amorphous SiO2 surface bearing 4.1 OH groups per nm², reaction O-H* + O-POCl2* → (O)2POCl* + HCl (later ligand exchange; following O-H* + POCl3 → O-POCl2* + HCl; the grafted P is bonded to one O of the surface), cell cross-section 1.45 nm² parallel to the surface by r2SCAN+rVV10 (remark: one patch of a glass that a learned potential made) → H-Cl distance at the transition state (a bond that the reaction forms) 2.11 Å, P-O distance at the transition state (a bond that the reaction forms) 1.83 Å, H-O distance at the transition state (a bond that the reaction forms) 1.38 Å, O-H distance at the transition state (a bond that the reaction breaks, shorter of two) 0.99 Å, O-H distance at the transition state (a bond that the reaction breaks, longer of two) 1.08 Å, P-Cl distance at the transition state (a bond that the reaction breaks) 2.32 Å
*CH3OH → *CH3O + *H on CH2CHCH2*-precovered Ir(211), 1.8 CH2CHCH2* nm⁻², 1.09 nm² of surface per periodic cell by harmonic transition-state theory on RPBE//rev-vdW-DF2 → log10 of the forward rate constant in s⁻¹ (200 °C) 9.7, log10 of the forward rate constant in s⁻¹ (300 °C) 10.2, log10 of the forward rate constant in s⁻¹ (400 °C) 10.6, log10 of the backward rate constant in s⁻¹ (300 °C, per site at unit coverages) 3.4